Calculated properties

amorphous In-Zn oxide (In:Zn = 1:2), Zn atom (bonded to 4 O; 3.46 Å from the defect) at interstitial H (charge -1; as a hydroxyl; nearest metals Zn at 2.2 Å, Zn at 2.5 Å, Zn at 2.6 Å, In at 2.8 Å and In at 2.9 Å) / r²SCAN (remark: such values missed their lab check; a learned potential made the glass; it may ionize in a larger cell; metals trap two of the electrons, and in HSE06 such forms are almost never as stable as charge +1) / ⁶⁷Zn quadrupolar coupling constant C_Q: -27.2 MHz / electric field gradient asymmetry parameter: 0.21
transition state of the gas-phase abstraction Pt(CH3)2(cod) + Br → Pt(CH2)(CH3)(cod) + HBr, doublet path; cod: 1,5-cyclooctadiene / ωB97X-D3(BJ) / r(C–H) for the bond being broken: 2.37 Å / MBO(C–H) for the breaking bond: 0.04 / bond-forming Br···H distance: 1.45 Å / MBO(Br···H) for the bond being formed: 0.84
bare WC(0001), ending in W, ordered monolayer of the phosphonic acid C4H11O3P (R-PO(OH)2 → RPO3H* + ½ H2, R = butyl), surface density 4.55 molecules per nm², 1 in each cell / BEEF-vdW on rev-vdW-DF2 geometries (remark: not checked against measurements) / average reaction energy per adsorbate (uncoated surface and gas as reference, negative = favourable): -2.58 eV / work function of the bare surface: 5.09 eV
gaseous BCl(OiPr), name: chloro(isopropoxo)boron / binary-encounter-Bethe (BEB) theory on G0W0 levels//ωB97X-D3(BJ) (remark: not checked against measurements) / total cross section for ionization by electron impact at 10 eV: 0.171 Å² / total cross section for ionization by electron impact at 12 eV: 0.407 Å² / total cross section for ionization by electron impact at 15 eV: 1.69 Å² / total cross section for ionization by electron impact at 20 eV: 5.03 Å² / total cross section for ionization by electron impact at 30 eV: 10.0 Å² / total cross section for ionization by electron impact at 50 eV: 14.2 Å²
amorphous Al2O3 surface with OH at an areal density of 7.2 nm⁻², C atom (in C16H41N4Ta; bonded to 3 H and C; one of 9 alike) of reacted Ta(NtBu)(NEt2)3 (turned into C16H41N4Ta (with H2 from the slab, on O)), at a coverage of 0.45/nm² / r2SCAN+rVV10 (remark: one small patch, and a learned potential made the glass; the surface is metastable, as it has a lower form; other products may be lower) / C–H bond length: 1.09 Å / C-C bond distance: 1.54 Å / height h above the top non-H atom of the adsorbate-free slab: 5.1 Å
OH⁻-mediated Si–O bond scission in aqueous Si(OH)3-OTi(OH)3 (a molecular model of titanium silicate), extra explicit waters: 3, etchant: 1 M, mechanism: associative / B3LYP-D4/C-PCM (remark: this method missed its lab check; the metal has fewer neighbors than in many solids, so may react far more easily than its film; the metal may hold too few waters; forms with a further bridge, which can be much lower, were left out) / Gibbs free energy at 25 °C of the upper point relative to the lower point (points taken from the ωB97M-V barrier): 80.5 kJ mol⁻¹
C-type yttrium oxide, hafnium-nitrogen pair (Hf(Y)–N(O)), most stable geometry for each charge state / HSE (remark: the supercell may bias an open shell's anisotropy; unreliable, as a carrier is only weakly bound; not checked against measurements) / min. slope of formation energy vs. (001) biaxial tensile strain across orientational variants of the defect, q = -1, E_F = VBM: 14 meV/% / maximum dE_f/dε over defect orientations for biaxial tensile strain in the (001) plane, q = -1, E_F at the VBM: 27 meV/% / minimum ∂E_form/∂ε over orientations, uniaxial tension along [110] with lateral relaxation, charge state -1, Fermi level at E_v: -7 meV/% / max ∂E_form/∂ε for [110] uniaxial stress, tension positive, maximum taken over orientations, charge state q = -1, ε_F = VBM: 29 meV/%
gas-phase ligand exchange Rh(acac)(cod) + SiH(CH3)3 → RhH(cod) + Si(CH3)3(OC(CH3)(CHC(CH3)(O))), acac: acetylacetonate, cod: 1,5-cyclooctadiene / PW6B95-D3(BJ)//ωB97X-D3(BJ) (remark: not checked against measurements; the saddle lies below the separated products) / ΔH‡ (298 K, singlet path, vs. separated reactants): 87.1 kJ mol⁻¹
hydroxylated (-111)-oriented monoclinic HfO2 surface with 2.3 × 10¹⁴ terminal and 2.3 × 10¹⁴ bridging OH per cm², band of the bend of OH bonded to two Hf (mixed with the skeletal bend at Mo bonded to five F and two O; symmetric Mo-F stretch of F bonded to Hf and Mo; the lower in wavenumber of 2 such; one mode per cell) at the reacting site before the step O-MoF5* + H2O → O-MoF4(OH)* + HF (earlier: MoF6 binds at O-H and loses F as HF), 1.3 nm² per periodic cell / GGA-PBEsol (remark: not checked against measurements; other bonds also changed, which the equation doesn't show; less sure, as it couples to atoms that were held) / IR intensity per cell with the field normal to the surface: 2.0 km/mol
transition state of the gas-phase abstraction Cu(P(CH3)3)Cp + Cl → Cu(P(CH2)(CH3)2)Cp + HCl, on the doublet potential energy surface / ωB97X-D3(BJ) / r(C–H) for the bond being broken: 1.38 Å / MBO(C–H) for the breaking bond: 0.44 / bond-forming Cl···H distance: 1.50 Å / MBO(Cl···H) for the bond being formed: 0.58
gas-phase ligand-exchange reaction BHCl2 + AlH3 → BH2Cl + AlH2Cl / ωB97M-V//ωB97X-D3(BJ) (remark: not checked against measurements) / 298 K reaction enthalpy: -73.5 kJ mol⁻¹ / Gibbs free energy of the products relative to the reactants at 100 °C and 1 bar: -78.0 kJ mol⁻¹ / Gibbs free energy of the products relative to the reactants at 200 °C and 1 bar: -79.2 kJ mol⁻¹ / Gibbs free energy of the products relative to the reactants at 300 °C and 1 bar: -80.3 kJ mol⁻¹ / Gibbs free energy of the products relative to the reactants at 400 °C and 1 bar: -81.4 kJ mol⁻¹
orthorhombic RhSi (rhodium silicide) (Pnma, orthorhombic), vacancy-mediated migration of copper, Rh sublattice, paired with V_Rh, lattice parameters b < a < c / r²SCAN / Bader atomic charge of copper in the transition-state configuration: -0.12 e / Cu magnetic moment at the saddle point: 0 μB / defect relaxation volume in the saddle-point configuration: 1.6 Å3 / d_min(Cu-Si) at the TS: 2.36 Å / d_min(Cu-Rh) at the TS: 2.54 Å
monoclinic ZrO2 (P21/c), Ru on Zr's site, charge -1, spin 1/2, about C1 symmetry, nucleus: Zr with 7 O at 2.05 to 2.29 Å, 3.33 Å from the atom with the most spin / r2SCAN on HSE06 geometries (remark: hardly checked against measurements for such a metal; the isotropic part is numerically unsure by about 3 MHz; the isotropic part lacks core polarization; in a test radical the isotropic part was over 25% off the all-electron value) / isotropic component of the ⁹¹Zr hyperfine tensor: -8.35 MHz
HCl-covered Ge(100), 0.8 molecules/nm² adsorbed on the clean p(2×2) buckled-dimer reconstruction, 1.28 nm² slab cell / HSE06//r2SCAN+rVV10 (remark: r2SCAN+rVV10 missed its lab check on level shifts) / highest occupied state of the slab's upper half relative to the vacuum level: -5.37 eV / LUMO energy of the top half of the slab with respect to the vacuum level: -4.54 eV
gaseous Mo(CO)5(py), name: pentacarbonyl(pyridine)molybdenum / binary-encounter-Bethe (BEB) theory on Hartree-Fock orbitals with an ωB97M-V threshold (remark: not checked against measurements; its ionization threshold is unsure) / total cross section for ionization by electron impact at 8 eV: 0.185 Å² / total cross section for ionization by electron impact at 10 eV: 1.32 Å² / total cross section for ionization by electron impact at 12 eV: 2.61 Å² / total cross section for ionization by electron impact at 15 eV: 4.64 Å² / total cross section for ionization by electron impact at 20 eV: 9.26 Å² / total cross section for ionization by electron impact at 30 eV: 18.3 Å²
NH3(ad) → NH2(ad) + H(ad) on EtCp/Rh(111) (EtCp precoverage 1.9 × 10¹⁴ cm⁻²), slab cell with a surface area of 1.57 nm² / optB88-vdW//rev-vdW-DF2 (remark: the same calculation in rev-vdW-DF2 missed its lab check on clean surfaces' barriers; the clean surface's cell may differ in width) / ΔΔE_TS (covered − clean, each vs. gas phase): 0.16 eV
diffusion of the pair of substitutional Sn and a vacancy on Si sites along the (114)[1-10] symmetric tilt grain boundary in C11b MoSi2 / RPBE (remark: not checked against measurements) / migration barrier E_m, [1-10] direction: 3.07 eV / migration barrier E_m, [22-1] direction: 3.88 eV / lowest-direction migration energy relative to bulk: 2.27 eV
C (Fd-3m), S on C's site at the Lomer edge dislocation, Burgers vector 1/2⟨110⟩, line along ⟨110⟩, glide plane (001), core structure: 5/7 ring, one defect per 10.1 Å of line / r²SCAN (remark: this method missed its lab check in Si; the crystal between the cell's cores is strongly sheared) / segregation energy from the bulk (charge state +1) to the dislocation core (charge state 0), Fermi level at mid-gap, sign chosen so that positive means attraction: 5.88 eV / defect–dislocation binding energy for q = +2, positive for attraction: 3.41 eV / defect–dislocation binding energy for q = +1, positive for attraction: 5.18 eV / defect–dislocation binding energy for q = 0, positive for attraction: 6.87 eV / defect–dislocation binding energy for q = -1, positive for attraction: 8.11 eV
ruthenium at the coincidence interface joining Ir(111) to bcc Ta(110), most stable site, one solute atom per 0.77 nm², matched at 6:5 surface cells, rotated by 19.5°, Ta strained by 0.8% and -1.3% / r²SCAN (remark: an idealized interface, with no sites tried inside the Ta) / closest Ru-Ir separation at the solute atom: 2.67 Å / Bader charge of the Ru solute: 0.37 e / Voronoi volume V_V of solute Ru: 14.1 Å3
WSi2 (C11b) (211) twin boundary with Sn on W sites, 0.85 nm² per solute atom / GGA-PBEsol (remark: not checked against measurements) / effect of solute on work of separation, per solute atom, Rice-Wang (positive = cohesion-enhancing, negative = embrittling), ground-state solute site on either fracture surface: -3.57 eV
H transfer to the surface (SiH3N(CH3)2* → SiH2N(CH3)2* + H*) on the Si-terminated TaSi2(10-12) slab with a preadsorbed Br layer of 7.9 atoms nm⁻², slab cell with a surface area of 1.53 nm² / harmonic transition-state theory on r2SCAN+rVV10//rev-vdW-DF2 (remark: the same calculation in rev-vdW-DF2 missed its lab check on clean surfaces' barriers; the surface itself rearranges; an adsorbed state may be short-lived; it may split as it lands; the layer has a lower arrangement that the search missed; the layer rearranges into a higher form than its reference, and a lower one may exist; may include a further rebuilding of the surface; may be too fast, as any rise to the separated fragments isn't counted) / log10 k_fwd (s⁻¹) at 200 °C: -3.1 / log10 k_fwd (s⁻¹) at 300 °C: -0.7 / log10 k_fwd (s⁻¹) at 400 °C: 1.0
amorphous SiBCN with 8% H and one added Ge atom, averaged over the lowest-energy site in each cell / r²SCAN (remark: not checked against measurements; the glass is a bond-switching model; the guest binds to a flaw of the glass in some cells; a charge between them is left out, as it didn't stay on the guest) / (2+/0) CTL above the VBM: 0.64 eV
bare Ta(110), ordered monolayer of the phosphonic acid C7H9O3P (R-PO(OH)2 → RPO3H* + ½ H2, R = benzyl) / optB88-vdW on rev-vdW-DF2 geometries (remark: not checked against measurements; a small difference, which magnifies errors) / ΔE_rxn per additional molecule for a coverage change from 3.72 to 4.35 nm⁻² (exothermic if negative): -3.1 eV / ΔE_rxn per additional molecule for a coverage change from 4.35 to 5.21 nm⁻² (exothermic if negative): -0.3 eV
amorphous In-Ga oxide (In:Ga = 1:2), O atom (bonded to 1 In and 2 Ga; 3.57 Å from the defect) at interstitial H (charge -1; as a hydroxyl; nearest metals In at 2.5 Å, In at 2.5 Å, In at 2.5 Å, Ga at 2.9 Å and Ga at 3.1 Å) / LAK on r2SCAN geometries (remark: such values missed their lab check; a learned potential made the glass; metals trap two of the electrons, and in HSE06 such forms are almost never as stable as charge +1; includes a lasting rearrangement of the glass) / ¹⁷O NMR quadrupolar coupling parameter C_Q: 3.05 MHz
clean (0001) surface of β-Si3N4, surface N atom (bonded to 2 Si, and to Cl of the adsorbate; 0.3 Å below the adsorbate-free surface's top heavy atom) beside reacted ClF3 (split into Cl (on N) and 3 × F (on Si)), at a coverage of 0.67/nm² / r2SCAN on r2SCAN+rVV10 geometries (remark: the surface is metastable, as it has a lower form; other products may be lower) / atoms-in-molecules (AIM) charge on N in the ground state: -1.53 e / q_Bader(N) with the core hole (hole charge included): -1.25 e
wurtzite beryllium oxide, beryllium-vacancy-assisted migration of beryllium-site indium, path: the lowest for long-range travel within one plane, charge -1 / GGA-PBEsol (remark: a rival form or path lies close; not checked against measurements) / ΔV_m (> 0 if the migration barrier rises under compression): 2.7 Å3 / strain derivative of the migration barrier for biaxial strain in the (001) plane (tensile positive): -92 meV/% / min. dE_m/dε over orientations (uniaxial stress ∥ [100], tensile ε > 0): -77 meV/% / (∂E_m/∂ε)_max over orientations, uniaxial stress along [100], tension positive: -3 meV/%
transition structure for RhH(SH)Cl(CO) formation from RhCl(CO) and H2S by gas-phase oxidative addition, on the singlet surface / ωB97X-D3(BJ) / r(S–H) for the bond being broken: 1.75 Å / MBO(S–H) for the breaking bond: 0.37 / bond-forming Rh···S distance: 2.30 Å / MBO(Rh···S) for the bond being formed: 0.84 / bond-forming Rh···H distance: 1.58 Å / MBO(Rh···H) for the bond being formed: 0.61
distorted, bare (100) slab of cubic TaN, I atom (bonded to 2 Ta of the surface) of reacted HI (split into I (on Ta) and H (on Ta)), at a coverage of 0.65/nm² / r2SCAN ΔSCF on r2SCAN+rVV10 geometries (remark: its lab check passed, but had no case like this; the thin slab distorts; the surface is metastable, as it has a lower form; the slab is probably too thin, so it may be 0.4 eV off; other products may be lower) / I 3d5/2 binding energy (referenced to the Fermi level, calibrated to one measured line): 619.81 eV
diamond cubic Si (Fd-3m), Au on Si's site next to interstitial vanadium (V, which isn't a vacancy), charge +1, spin 1/2, about C2v symmetry, nucleus: Si with 4 Si at 2.36 to 2.37 Å, 7.07 Å from the atom with the most spin, mean of 2 alike / DD-PBE0 on HSE06 geometries (remark: the ground state is unsure; may be spin-contaminated; the isotropic part lacks core polarization) / isotropic ²⁹Si hyperfine parameter A_iso: 23.0 MHz / anisotropic part b of the silicon-29 hyperfine interaction (where A∥ = a + 2b): 4.21 MHz
antiferrodistortive strontium titanate, tungsten dopant on a titanium site, net spin moment: 0 μB for charge +2, 1 μB for charge +1 / r²SCAN (remark: one charge would lose its carrier to a band; depends on the cell's size; may include a distortion of the host itself; such values missed their lab check) / emission bandwidth at 0 K for hole capture by a center of charge +1: 0.40 eV
amorphous In-Zn oxide (In:Zn = 5:1), In atom (with a share of the trapped electrons; neighbours O at 2.09, 2.19, 2.27 and 2.56 Å; nearest metal In at 3.20 Å; 1.71 Å from the defect) at an O vacancy with one H 3.4 Å away (charge -1; as H on metal; the missing O was bonded to 3 In and 1 Zn; the metals nearest to the vacant site are In at 1.7 Å, In at 2.0 Å, In at 2.4 Å, In at 2.5 Å and Zn at 3.7 Å) / r²SCAN (remark: a learned potential made the glass; the structure isn't a minimum in HSE06; it may ionize in a larger cell; metals trap two of the electrons, and in HSE06 such forms are almost never as stable as charge +1) / change in s-orbital occupation in the atomic sphere relative to the same atom in the defect-free structure: 0.17
wurtzite aluminum nitride (P63mc, hexagonal), hafnium dopant on an aluminum site, net spin moment: 0 μB for charge +1, 1 μB for charge 0 / r²SCAN (remark: such energies were too low in their lab check) / vertical photoionization energy for electron emission from charge state 0: 1.64 eV / vertical emission energy for recombination of a valence band hole with the defect in charge state 0: 3.26 eV